Calculated properties

crystal  symmetry  case  functional  calculated minimum direct energy gap [eV]
trigonal CsSbP2O8  P-3  ε_[0001] = +1.6%, uniaxial  HSE06@PBE  5.222